First-principles data

Crystal	Symmetry	System	Method	Remark	E_surf [J m-2]	lab value
Ga3Al2NP4	R3m	(11-20) face, 3.7 Å slab	DFT-PBE	doubtful: it includes the strain energy of another functional's geometry	0.45	-
HfTiSi2	Pmn21	(100) face, 3.7 Å slab	PW91	doubtful: it includes the strain energy of another functional's geometry	1.88	-
Mg2HgZnSe4	Cm	(010) surface, 10.5 Å film	SevenNet-l3i5+D3(BJ) (machine-learned potential)	-	0.49	-
AuAgI2	R3m	(11-20) surface, 6.8 Å film	DFT-PBEsol	doubtful: the cells may differ in a second way, such as a distortion that only some of them made, so their differences needn't come from the stated change	0.01	-
Sr2ZrTiO6	I4/m	(100) face, 8.4 Å slab	PBE+U	doubtful: it includes the strain energy of another functional's geometry	1.13	-
ZrPtSi	F-43m	(110) face, 8.7 Å slab	DFT (LDA)	doubtful: it includes the strain energy of another functional's geometry	2.38	-
orthorhombic InS	Pnnm	(001) surface, 3.9 Å film	DFT-PBEsol	-	0.19	-
stishovite (silica)	-	(110) face, 14.8 Å slab	SevenNet-l3i5 (machine-learned potential)	-	1.18	SiO2 (phase not stated): mean surface energy 0.287 J/m²
MgZnO2	P4/mmm	(110) surface, 4.3 Å film	MACE-MPA-0 (machine-learned potential)	-	0.70	-
Pd2Ni3	C2/m	(100) face, 11.2 Å slab	EAM (force field)	-	1.83	-
L12 FePd3	-	(111) face, 8.8 Å slab	DFT-PBEsol	-	1.74	-
SnGe4SeTe4	R3m	(11-20) surface, 6.3 Å film	DFT-PBEsol	-	0.46	-
osbornite (titanium nitride)	-	(110) face, 8.9 Å slab	PET-OMAD-S (machine-learned potential)	-	3.02	-
4H-Ag	P63/mmc	(0001) surface, 16.3 Å film	WC	doubtful: it includes the strain energy of another functional's geometry	1.00	Ag (Fm-3m): mean surface energy 1.13 J/m²
ZrN	P63/mmc	(10-10) surface, 5.5 Å film	DFT-PBE	-	1.98	-
TiNbSiGe	Cm	(010) face, 5.4 Å slab	DFT-r2SCAN	-	1.36	-
InSb	Pmmn	(010) surface, 9.1 Å film	DFT-PBE	-	0.31	-
Cs2SnBr2I4	Imm2	(110) surface, 20.6 Å film	MACE-MPA-0 (machine-learned potential)	-	0.03	-
ZrSiO4	I41/amd	(110) surface, 9.4 Å film	RPBE	-	1.02	-
AlCu	C2/m	(100) face, 17.3 Å slab	DFT-PBE	-	0.82	-
RuB2	Pmmn	(100) surface, 4.3 Å film	DFT-PBEsol	-	3.09	-
Sc2Nb2AuAg	Cm	(010) face, 7.6 Å slab	DFT-r2SCAN	-	1.64	-
Mg3Zn2O5	Immm	(010) face, 8.6 Å slab	rigid-ion Morse (force field)	-	1.07	-
AgFeAs	P4/nmm	(001) face, 12.0 Å slab	MACE-MPA-0 (machine-learned potential)	-	0.55	-